ordered Sc₀.₅In₀.₅N [Pmc2₁, #26] by GGA-PBEsol -> mean electronic relative permittivity 6.690, long-wavelength refractive index (mean over directions) 2.587
Ag₂GeS₃(010) [Cc, #9], 12.1 Å film by rev-vdW-DF2 -> electron affinity 4.7 eV
CuAu₃Li₁₆ [I4/m, #87] by HSEsol+SOC -> calculated band gap 0.0 eV
SrLaAg₂Ge₂ [P-3m1, #164], neutral La vacancy (V_La), 24-atom cell, from the pure elements by HSE (remark: doubtful: it includes the strain energy of another functional's geometry) -> formation energy 4.5 eV
W₆Si₃C₂N [P2, #3] by r²SCAN -> calculated band gap 0.0 eV
ordered Si₀.₅Sn₀.₅(110) [I2₁3, #199], 10.1 Å film, hydrogen-capped by r2SCAN+rVV10 -> calculated band gap 0.3 eV
ordered Sn₀.₅Ge₀.₅S₀.₇₅Se₁.₂₅, Ge-site Ga (Ga_Ge) (next to 2 S and 4 Se) in a sheet, 1 in 4 by HSE (remark: doubtful) -> work function 6.6 eV
ordered ScSe₀.₂₅S₀.₇₅ [Pm-3m, #221], neutral Sc vacancy (V_Sc) (next to 4 S and 2 Se), 32-atom cell by OFR2 -> density of states within about 0.4 eV of the Fermi level 0.556 states/eV per atom